- Rh$_{3}$Sn (space group I4/mmm, No. 139): vdW-DF3-opt2 D(E) averaged from about 0.2 eV below to about 0.2 eV above E$_{F}$ 1.320 states/eV per atom, mean Fermi speed 2.045 10⁵ m/s
- SrCaAu$_{2}$Ga$_{2}$ (space group P-3m1, No. 164): DFT-LDA D(E) averaged from about 0.2 eV below to about 0.2 eV above E$_{F}$ 0.564 states/eV per atom
- ScIrCoAl (space group F-43m, No. 216): GGA-PBEsol D(E) averaged from about 0.2 eV below to about 0.2 eV above E$_{F}$ 0.180 states/eV per atom, mean Fermi speed 3.399 10⁵ m/s, polycrystalline shear modulus in the Voigt-Reuss-Hill approximation 100.8 GPa, aggregate Young's modulus Y (VRH) 255.8 GPa, C11 310.7 GPa, C12 121.9 GPa
- YAl$_{2}$ (space group P6/mmm, No. 191): PBEsol+SOC D(E) averaged from about 0.2 eV below to about 0.2 eV above E$_{F}$ 0.408 states/eV per atom